[LC-ωPBE-D3(BJ)/SMD//B3LYP-D4] cleavage of the Sn-O bond in SnF₃-OSi(OH)₃ (a model cluster for Sn silicate) by aqueous H₃PO₄, 3 further explicit waters, etchant at 1 mol/L, a path on which the metal first binds the new group (remark: this method missed its lab check; includes the metal's uptake of water; the metal may hold too few waters; forms with a further bridge, which can be much lower, were left out): free energy of the pre-reaction complex with respect to the isolated reactants at 25 °C = -120.1 kJ mol⁻¹, ΔG_TS1 relative to the sum of the isolated reactants (Sn–O bond making, T = 25 °C) = -62.3 kJ mol⁻¹, G(first intermediate) − G(separated reactants) at 25 °C (intermediate with the bond intact and a new non-water group on the metal) = -132.9 kJ mol⁻¹, relative Gibbs energy ΔG of INT2 (bond uncleaved, incoming non-water group bound to the metal, 25 °C, separated reactants as zero) = -106.5 kJ mol⁻¹, Gibbs free energy of TS3 (Sn-O bond cleavage) relative to the separated reactants at 25 °C = -67.7 kJ mol⁻¹, relative Gibbs energy of the post-reaction complex (25 °C, separated reactants as zero) = -121.5 kJ mol⁻¹
[ωB97M-V/C-PCM//B3LYP-D4] the aqueous oxidation of the Si-Si bond of Si(SiH3)F2-SiH3 (a cluster model of silicon) by H2O2, no further explicit waters, etchant at 1 mol/L, one-step oxidation (remark: this method missed its lab check): free energy of the pre-reaction complex with respect to the isolated reactants at 25 °C = 24.5 kJ mol⁻¹, relative Gibbs energy of the post-reaction complex (25 °C, separated reactants as zero) = -541.3 kJ mol⁻¹
[r²SCAN-D4/SMD//B3LYP-D4] Si–C bond cleavage by aqueous HF₂⁻ in the low-k organosilicate cluster model Si(CH₃)(OH)₂-CH₃, 3 further explicit waters, etchant at 1 mol/L, associative path (remark: this method missed its lab check): free energy of the pre-reaction complex with respect to the isolated reactants at 25 °C = 7.8 kJ mol⁻¹, ΔG_TS1 relative to the sum of the isolated reactants (Si–F bond making, T = 25 °C) = 64.6 kJ mol⁻¹, G_rel of the intermediate (adduct, 25 °C, separated reactants as reference) = 60.3 kJ mol⁻¹, relative free energy of TS2 at 25 °C (Si-C cleavage and H transfer, separated reactants taken as zero) = 141.9 kJ mol⁻¹, relative Gibbs energy of the post-reaction complex (25 °C, separated reactants as zero) = -100.7 kJ mol⁻¹
[LC-ωPBE-D3(BJ)/SMD//B3LYP-D4] the aqueous cleavage of the Si-Si bond of SiF-Si at a corner of a ten-atom cage cut from silicon and capped with H, as on a (111) face (a cluster model of silicon) by F⁻ with NH4⁺, 3 further explicit waters, etchant at 1 mol/L, its parts already together, associative path (remark: this method missed its lab check): free energy of the pre-reaction complex with respect to the isolated reactants at 25 °C = 28.1 kJ mol⁻¹, ΔG_TS1 relative to the sum of the isolated reactants (Si–F bond making, T = 25 °C) = 40.2 kJ mol⁻¹, relative free energy ΔG of the adduct IM1 at 25 °C (separated reactants taken as zero) = 34.8 kJ mol⁻¹, Gibbs energy of the second transition state relative to the separated reactants (Si-O forms and Si-Si breaks, 25 °C) = 106.3 kJ/mol, G(INT2) − G(separated reactants) at 25 °C (bond broken, new group on the center) = 94.8 kJ mol⁻¹, TS3 free energy referenced to the free reactants (H transfer, 25 °C) = 90.6 kJ mol⁻¹
[r²SCAN-D4/SMD//B3LYP-D4] the aqueous cleavage of the In-N bond of InF2(H2O)-NHIn(OH)2(H2O) (a cluster model of InN) by water, 3 further explicit waters, in pure water, hydrolysis (remark: this method missed its lab check; includes the metal's uptake of water; the metal may hold too few waters; forms with a further bridge, which can be much lower, were left out): free energy of the pre-reaction complex with respect to the isolated reactants at 25 °C = -69.4 kJ mol⁻¹, Gibbs energy of the transition state relative to the separated reactants (In-N breaking and H transfer, 25 °C) = -6.4 kJ mol⁻¹, relative Gibbs energy of the post-reaction complex (25 °C, separated reactants as zero) = -77.5 kJ mol⁻¹
[ωB97M-V/SMD//B3LYP-D4] HF/H₃PO₄ attack on the Si–N bond of Si(OSiH₃)₃–NHSiH₃ (SiON cluster model) in water, 3 further explicit waters, etchant at 1 mol/L, its parts already together, associative path (remark: this method missed its lab check): free energy of the pre-reaction complex with respect to the isolated reactants at 25 °C = 30.5 kJ mol⁻¹, ΔG‡(TS1) relative to separated reactants (Si–F formation + 2 H transfers, 25 °C) = 55.8 kJ mol⁻¹, G_rel of the intermediate (adduct, 25 °C, separated reactants as reference) = 3.1 kJ mol⁻¹, ΔG‡(TS2) with respect to the separated reactants for Si–N bond scission at 25 °C = 14.3 kJ mol⁻¹, relative Gibbs energy of the post-reaction complex (25 °C, separated reactants as zero) = -26.1 kJ mol⁻¹
[PBE0-D3(BJ)/SMD//B3LYP-D4] Si–N bond cleavage in SiF₃-N(CH₃)SiH₃ (a cluster model of SiCN) by HF in aqueous solution, 3 further explicit waters, etchant at 1 mol/L, associative path (remark: this method missed its lab check): free energy of the pre-reaction complex with respect to the isolated reactants at 25 °C = 32.3 kJ mol⁻¹, Gibbs free energy of the first transition state (Si-F bond formation and H transfer) relative to the separated reactants at 25 °C = 38.8 kJ mol⁻¹, relative free energy ΔG of the adduct IM1 at 25 °C (separated reactants taken as zero) = 10.5 kJ mol⁻¹, ΔG of the second intermediate vs. separated reactants (adduct, 25 °C) = -19.6 kJ mol⁻¹, free-energy change at 25 °C on going from the isolated reactants to the third transition state (formation of the Si-O bond) = -4.4 kJ mol⁻¹, G_rel of the 3rd intermediate (adduct, T = 25 °C, zero at isolated reactants) = -42.0 kJ mol⁻¹
[ωB97M-V/C-PCM//B3LYP-D4] HF-mediated Si–N bond cleavage in the Si(NH₂)₂(OH)-NHSiH₃ cluster model of SiN_x in water, 2 further explicit waters, etchant at 1 mol/L, associative path (remark: this method missed its lab check): free energy of the pre-reaction complex with respect to the isolated reactants at 25 °C = 4.3 kJ mol⁻¹, ΔG_TS1 relative to the sum of the isolated reactants (Si–O bond making, T = 25 °C) = 22.8 kJ mol⁻¹, relative free energy ΔG of the adduct IM1 at 25 °C (separated reactants taken as zero) = 9.5 kJ mol⁻¹, ΔG of the second intermediate vs. separated reactants (adduct, 25 °C) = -4.4 kJ mol⁻¹, G_rel of the 3rd intermediate (adduct, T = 25 °C, zero at isolated reactants) = -26.7 kJ mol⁻¹, ΔG‡ of TS4 measured from the separated reactants (Si–F bond-forming step, 25 °C) = 9.3 kJ mol⁻¹